{"compound": "α-cristobalite SiO2(101) with 4.9 single silanols per nm²", "system": "band of the Si-O stretch of OH bonded to Si (2 modes per cell) at the reacting site before the step Mg-O-H* + Hf(NMe2)4 → Mg-O-Hf(NMe2)3* + HNMe2 (earlier: MgCp2 binds at O-H and loses Cp as CpH, then H2O replaces the grafted group's Cp with OH, releasing CpH), 1.6 nm² cell", "method": "r2SCAN+rVV10", "remark": "such values missed their lab check in r2SCAN+rVV10; other bonds also changed, which the equation doesn't show", "harmonic wavenumber of the band's lowest mode [cm-1]": 889, "harmonic wavenumber of the band's highest mode [cm-1]": 910}